Calculated properties

We ran at 0 K, r2SCAN on monoclinic NaCaBe2(BO3)2F [Cc, #9] and found that its largest component of the clamped Pockels tensor is 1.14 pm/V, its maximum ratio of clamped n³r to the dielectric constant in the field direction is 0.60 pm/V and its maximum clamped electro-optic figure of merit n³r is 4.74 pm/V.

We ran DFT (r2SCAN) on tetragonal Cu3GeS4 [I-42m, #121] and found that its K_0 is 87 GPa.

When tetragonal silver zinc indium sulfide (AgZn2InS4) [I-4, #82] is calculated with MPB, on r2SCAN with the gap of HSE06, the smallest centre-to-centre separation of a waveguide pair at λ = 1550 nm is 1755 nm.

We ran hybrid DFT (HSE06) on cadmium telluride (CdTe) (temperature: 300) and found that its lattice thermal conductivity (LTC) along the highest-LTC direction, HSE06-BTE, 300 K is 6.80 W m⁻¹ K⁻¹, its mean lattice contribution to the thermal conductivity at room temperature with all elements monoisotopic (Boltzmann equation, HSE06) is 6.93 W m⁻¹ K⁻¹, its four-phonon scattering fraction for heat-carrying phonons at room temperature (BTE, HSE06) is 23.9 %, its cutoff MFP giving half of the total lattice thermal conductivity at room temperature by the BTE with the HSE06 hybrid functional is 178.6 nm, its κ_ph(300 K) along a from HSE06 Boltzmann transport calculations is 6.80 W m⁻¹ K⁻¹ and its lattice thermal conductivity κ_b at room temperature from HSE06 BTE calculations is 6.80 W m⁻¹ K⁻¹. Experiment gives it a thermal conductivity of 0.0628 W/(cm K) (zincblende, approximate).

We ran r2SCAN+rVV10 on tetragonal Ag2MgGeTe4 [I-4, #82] and found that its ρ_calc is 5.43 g cm⁻³, its decomposition energy (negative if stable) is 23 meV per atom and its cohesive energy is 3.05 eV atom⁻¹.

We ran DFT (r2SCAN) on orthorhombic AgAsSe(100) surface [Pnma, #62] and found that its E_surf is 0.24 J m⁻².

We ran DFT (r2SCAN) on In2SnTe [I-42d] and found that its ρ_calc is 5.41 g cm⁻³, its decomposition energy (negative if stable) is 3 meV per atom, its cohesive energy is 2.82 eV atom⁻¹ and its total density of states (TDOS) at E_F is 0.00 per eV per atom.

We ran DD-r2SCANH with spin-orbit coupling on monoclinic Mg3Te2Se [Cc, #9] and found that its calculated band gap is 3.81 eV.

When rhombohedral Sc4AsSe3 [R-3m, #166] is calculated with DFT (r2SCAN), the ρ_calc is 4.99 g cm⁻³, the decomposition energy (negative if stable) is 19 meV per atom, the cohesive energy is 5.10 eV atom⁻¹ and the total density of states (TDOS) at E_F is 0.51 per eV per atom.

We ran hybrid DFT (HSE06) on monoclinic mercury beryllium telluride (Hg2BeTe3) [Cc, #9] and found that its V/N is 30.2 Å3/atom.

We ran r2SCAN+rVV10 on Li2Ga2SiS6 [Fdd2] and found that its E_f is -1.04 eV atom⁻¹.

When rhombohedral yttrium indium oxide (Y3InO6) [R-3, #148] is calculated with HSEsol, the E_f is -3.28 eV atom⁻¹.

When InAl(BO3)2 [R-3] is calculated with hybrid DFT (HSE06), the κ_ph(300 K) along a from HSE06 Boltzmann transport calculations is 18.69 W m⁻¹ K⁻¹, the lattice thermal conductivity κ_b at room temperature from HSE06 BTE calculations is 18.69 W m⁻¹ K⁻¹, the κ_L along c at room temperature (HSE06, phonon BTE) is 15.84 W m⁻¹ K⁻¹, the cutoff MFP giving half of the total lattice thermal conductivity at room temperature by the BTE with the HSE06 hybrid functional is 67.0 nm, the mean lattice contribution to the thermal conductivity at room temperature with all elements monoisotopic (Boltzmann equation, HSE06) is 17.91 W m⁻¹ K⁻¹ and the four-phonon scattering fraction for heat-carrying phonons at room temperature (BTE, HSE06) is 3.0 %.

When cubic gallium bismuth arsenide (Ga8BiAs7) [F-43m, #216] is calculated with hybrid DFT (HSE06), the ρ_calc is 5.59 g cm⁻³ and the decomposition energy (negative if stable) is 34 meV per atom.

When the (112) surface of CsSH [I4/m] is calculated with DFT (r2SCAN), the E_surf is 0.17 J m⁻².

We ran r2SCAN+rVV10 on chalcostibite-type CuSbSe2 and found that its total magnetic moment per atom is 0.00 μ_B/atom.

When hexagonal barium copper germanide (BaCuGe) [P-6m2, #187] is calculated with DFT (r2SCAN), the shear modulus μ is 20 GPa and the Young's modulus E is 53 GPa.

When antiperovskite Co3InN is calculated with DFT (r2SCAN), the calculated band gap is 0.00 eV.

We ran r2SCAN+rVV10 on rhombohedral Y6TeO12 [R-3, #148] and found that its ρ_calc is 5.54 g cm⁻³, its decomposition energy (negative if stable) is -46 meV per atom and its cohesive energy is 6.75 eV atom⁻¹.

When a (10-1) slab of monoclinic molybdenum sulfide (Mo2S3) [P2_1/m, #11] is calculated with DFT (r2SCAN), the WF is 4.62 eV.

When tetragonal LaMg4Ag2 intermetallic [P4_2/mnm, #136] is calculated with DFT (r2SCAN), the E_f is -0.22 eV atom⁻¹.

When Ti2ZnB2 [P-6m2] is calculated with DFT (r2SCAN), the shear modulus μ is 46 GPa and the Young's modulus E is 126 GPa.

We ran r2SCAN, with a core hole on MgCu2-type GdAl2 and found that its mean E_B(Al 2p3/2) with the core hole included is 72.18 eV and its maximum Al 2p3/2 BE difference between sites is 0.00 eV.

We ran DFT (r2SCAN) on a (111) slab of tetragonal hafnium niobium silicide (Hf2NbSi2) [P4/mbm, #127] and found that its E_surf is 2.39 J m⁻².